Calculated properties

compound	system	theory	remark	result
gaseous ZnEt2(NH3)	name: amminediethylzinc	G0W0@ωB97X-D3(BJ)//ωB97X-D3(BJ)	not checked against measurements	ionization energy of occupied level 14, counted from the highest, degenerate levels grouped 15.5 eV; ionization energy of occupied level 15, counted from the highest, degenerate levels grouped 17.6 eV; ionization energy of occupied level 16, counted from the highest, degenerate levels grouped 19.3 eV; ionization energy of occupied level 17, counted from the highest, degenerate levels grouped 23.2 eV; ionization energy of occupied level 18, counted from the highest, degenerate levels grouped 28.6 eV
gaseous Al(EtCp)	name: (ethylcyclopentadienyl)aluminium	G0W0@ωB97X-D3(BJ)//ωB97X-D3(BJ)	not checked against measurements	ionization energy of occupied level 14, counted from the highest, degenerate levels grouped 20.6 eV; ionization energy of occupied level 15, counted from the highest, degenerate levels grouped 22.5 eV; ionization energy of occupied level 16, counted from the highest, degenerate levels grouped 24.8 eV; ionization energy of occupied level 17, counted from the highest, degenerate levels grouped 27.3 eV